Simulation summary

threefold vacancy beside Mg in HfO2 at Δμ(O) = −2 eV / VASP (PBEsol, Makov-Payne) / thermal trap depth (1st electron) 0.669 eV / E<sub>relax</sub> for the first trapped electron 1.03 eV / U_eff 0.572 eV / E<sub>bind</sub> 1.79 eV